First-principles data

unsupported (011) nanosheet comprising 8 cationic layers of orthorhombic Pca21-ZrO₂, polarization along c, H₂O adsorbed on both sides, 4 per side per 38 Å² surface cell
functional: r2SCAN+rVV10
remark: this method missed its lab check; includes the effect of the field from its faces' net charge; rough, as the bare film leaves this phase
energy change from the bare film (per H2O taken up, negative if favorable): -1.116 eV

unsupported (001) nanosheet comprising 6 cationic layers of orthorhombic Pca21-Hf₀.₅Zr₀.₅O₂, polar axis c, Hf and Zr in alternate planes, with 2 × (O replaced by NH) on each face per 26 Å² cell, faces named by its polarization as cut
functional: HSE06 on r2SCAN+rVV10 geometries
remark: not checked against measurements; the film left that phase as it relaxed, and what it became depends on the search; rough, as the bare film leaves this phase
energy change from the bare film (per O replaced by NH, taking up NH3 and giving off H2O, negative if favorable): 0.902 eV